We ran r2SCAN+rVV10 on a surface O atom (bonded to H and Sn, and to Ga of the adsorbate; donating an H bond to O; 0.1 Å above the adsorbate-free surface's top heavy atom) beside the adsorbed product of the step O-GaMe2* + H2O → O-GaMe(OH)* + CH4 (earlier: GaMe3 binds at O-H and loses Me as CH4) on hydroxylated SnO2(110) surface of rutile carrying 4.7 terminal plus 4.7 bridging OH per nm² (adsorbed at a surface density of 0.78 × 10¹⁴ per cm²) (remark: the product may have lower forms) and found that its bond length O-H is 0.98 Å, its bond length O-Sn is 2.10 Å, its bond length O-Ga (to the adsorbate) is 1.95 Å and its hydrogen-bond length from H to its acceptor (donated to O) is 2.02 Å. We ran r2SCAN+rVV10 on a surface O atom (bonded to H and Si, and to Mo of the adsorbate; donating an H bond to O; 3.0 Å below the adsorbate-free surface's top heavy atom) beside intact adsorbed MoF6 on a-SiO2 terminated by OSi(CH3)3 (2.1 nm⁻²) and OH (2.1 nm⁻²) (adsorbed at a surface density of 0.69 × 10¹⁴ per cm²) (remark: one small patch, and a learned potential made the glass; the surface is metastable, as it has a lower form; at best metastable, as a reacted form is lower) and found that its bond length O-H is 1.01 Å, its bond length O-Si is 1.66 Å, its bond length O-Mo (to the adsorbate) is 2.20 Å and its hydrogen-bond length from H to its acceptor (donated to O) is 1.60 Å. We ran r2SCAN+rVV10 on a surface O atom (bonded to H and Al, and to Hf of the adsorbate; donating an H bond to O; 0.1 Å above the adsorbate-free surface's top heavy atom) beside reacted Hf(NMe2)4 (turned into C8H26HfN4 (with H2 from the slab, on O)) on AlN(0001) with 0.75 ML OH and 0.25 ML H2O together capping every top Al atom (adsorbed at a surface density of 1.00 × 10¹⁴ per cm²) (remark: the slab has an unscreened polarization field; the surface is metastable, as it has a lower form; other products may be lower) and found that its bond length O-H is 1.01 Å, its bond length O-Al is 1.86 Å, its bond length O-Hf (to the adsorbate) is 2.22 Å and its hydrogen-bond length from H to its acceptor (donated to O) is 1.66 Å. When a surface O atom (bonded to H and Pt; 0.9 Å above the adsorbate-free surface's top heavy atom) beside the adsorbed product of the step Ru(dmbd)(CO)3 → C9H9O3Ru* + H* (Ru(dmbd)(CO)3 dissociates at a C-H bond of one of the diene's methyls; dmbd = 2,3-dimethylbutadiene) on O-covered Pt(111) (0.25 ML, fcc sites, 2×2) (adsorbed at a surface density of 0.94 × 10¹⁴ per cm²) is calculated with r2SCAN+rVV10 (remark: the program warned about the relaxation's electronic state; the product may have lower forms), the bond length O-H is 0.97 Å and the bond length O-Pt is 1.99 Å. When a surface O atom (bonded to H and In, and to In of the adsorbate; 0.7 Å above the adsorbate-free surface's top heavy atom) beside the adsorbed product of the step O-H* + InMe3 → O-InMe2* + CH4 on (111) facet of In2O3 in the bixbyite structure, hydroxylated to 3.4 bridging OH per nm² (adsorbed at a surface density of 0.56 × 10¹⁴ per cm²) is calculated with r2SCAN+rVV10 (remark: the product may have lower forms), the bond length O-H is 0.96 Å, the bond length O-In is 2.18 Å and the bond length O-In (to the adsorbate) is 2.20 Å. When an O atom (in OH; bonded to H, and to 2 La of the surface; accepting an H bond from O) of reacted H2O2 (split into 2 × OH (on La)) on bare hexagonal La2O3(0001) surface (adsorbed at a surface density of 0.83 × 10¹⁴ per cm²) is calculated with r2SCAN+rVV10 (remark: other products may be lower), the bond length O-H is 0.96 Å, the shortest bond length O-La (to the surface) is 2.64 Å, the longest bond length O-La (to the surface) is 2.66 Å, the hydrogen-bond length from H to its acceptor (accepted from O) is 1.67 Å and the height above the adsorbate-free surface's top heavy atom is 1.4 Å. We ran r2SCAN+rVV10 on a surface O atom (bonded to H and Al, and to B of the adsorbate; accepting an H bond from O; 0.1 Å below the adsorbate-free surface's top heavy atom; one of 2 alike) beside reacted BCl3 (split into BCl2 (on O) and Cl (on Al)) on hydroxylated α-Al2O3(0001) surface with 5.1 terminal and 5.1 bridging OH groups per nm² (adsorbed at a surface density of 0.73 × 10¹⁴ per cm²) (remark: other products may be lower) and found that its bond length O-H is 0.97 Å, its bond length O-Al is 2.04 Å, its bond length O-B (to the adsorbate) is 1.50 Å and its hydrogen-bond length from H to its acceptor (accepted from O) is 1.77 Å. We ran r2SCAN+rVV10 on a surface O atom (bonded to H and 2 Hf; 0.1 Å above the adsorbate-free surface's top heavy atom) beside reacted benzotriazole (split into C6H4N3 (on Hf) and H (on O)) on bare monoclinic HfO2(-111) (coverage 0.76 per nm²) (remark: other products may be lower) and found that its bond length O-H is 0.96 Å, its shortest bond length O-Hf is 2.16 Å and its longest bond length O-Hf is 2.17 Å.